Computed values

compound; symmetry; method; result
MnCrAl₂; Fm3̄m, #225; MACE-MPA-0 (machine-learned potential); formation enthalpy -0.13 eV/atom
MoSSe; P3m1, #156; HSE03; calculated direct band gap 1.050 eV